Simulation summary

| Compound | Space group | System | Theory | Remark | Formation energy [eV/atom] | lab value |
|---|---|---|---|---|---|---|
| ordered Cd0.25Zn0.75O | R3m | - | LAK | doubtful: it includes the strain energy of another functional's geometry | -1.6 | - |
| HfSn4S10 | C2/m | freestanding sheet, 1 layer | DFT-LDA | doubtful: it includes the strain energy of another functional's geometry | -0.7 | - |
| Cs3As2I9 | P-3m1 | - | PET-OMat-S (machine-learned potential) | - | -0.9 | - |
| Sr2HfZrO6 | P4/mbm | - | DFT (PBE) | doubtful: it includes the strain energy of another functional's geometry | -3.3 | - |
| Pd6Si2Ge | P-6 | - | DFT (PBE) | doubtful: it includes the strain energy of another functional's geometry | -0.6 | - |
| Mo2WO9 | P-3m1 | - | DFT (PBEsol) | - | -2.0 | - |
| LiAg3O2 | Ibam | - | DFT (PBE) | - | -0.6 | - |
| CsReN2F2 | C2/c | - | PET-MAD-S 1.6 (machine-learned potential) | - | -1.2 | - |
| NaAgGeS3 | P21 | - | rSCAN | doubtful: it includes the strain energy of another functional's geometry | -0.6 | - |
| Rb2K2OBr2 | Imm2 | - | WC | - | -1.7 | - |
| ordered Hf0.25Zr0.75O2 | P1 | - | DFT (PBEsol) | - | -3.6 | - |
| Mg4SnSiO8 | F-43m | - | r2SCAN meta-GGA | - | -2.7 | - |
| WTi3Se5Te2S | P3m1 | - | rVV10 | - | -0.7 | - |
| B2NP | P3m1 | - | DFT (PBEsol) | doubtful: it includes the strain energy of another functional's geometry | -0.3 | - |
| HfTaSi2 | R-3m | - | DFT (PBEsol) | - | -0.4 | - |
| wurtzite CdTe | P63mc | - | DFT-LDA | doubtful: it includes the strain energy of another functional's geometry | -0.3 | CdTe (sphalerite, F-43m): formation enthalpy = -24.3 kcal/mol |